Computed values

reaction Zr(N(CH3)2)2* → Zr(N(CH3)2)* + N(CH3)2* on Si-terminated ZrSi2(021) (axes c < a < b) | optB88-vdW//rev-vdW-DF2 (remark: this method puts whole depositions too far uphill) | Δ<sub>r</sub>E for separately adsorbed species: -0.41 eV